trigonal GeBi3SbS7 (P3m1, no. 156) was studied in rev-vdW-DF2, where its harmonic average of the effective mass of holes over crystal directions equals 0.403 m_0.
Within AM05, tetrarooseveltite (BiAsO4) (under biaxial strain of +2% in the (001) plane, other dimensions fixed) is found to have a harmonic average of the effective mass of holes over crystal directions of 1.094 m_0.
Within GLLB-SC, trigonal Al2GaN3 (P3m1, no. 156) (under biaxial strain of +1.5% in the (10-10) plane, other dimensions fixed) (remark: doubtful) is found to have a harmonic average of the effective mass of holes over crystal directions of 0.628 m_0.
Within DFT (PBEsol), orthorhombic HgZnMgTe3 (Imm2, no. 44) (under biaxial strain of +2% in the (001) plane, other dimensions fixed) is found to have a harmonic average of the effective mass of holes over crystal directions of 0.178 m_0, an elastic strain energy of 6.570 meV/atom and a mean in-plane stress σ_∥ (positive = tensile) of 1.674 GPa.